First-principles data

| formula | space group | theory | remark | highest phonon wavenumber at q = 0 (without LO–TO splitting) [1/cm] |
|---|---|---|---|---|
| Y4CGa2 | I4/mmm | PBEsol | without LO-TO splitting | 457 |